Computed values

RPBE//rev-vdW-DF2 gives the loss of one O atom from adsorbed RuO(CH2CHCHCH2) to the Ru(0001) surface, leaving Ru(CH2CHCHCH2)* and O* a barrier height from the adsorbed reactant to the transition state of 0.25 eV.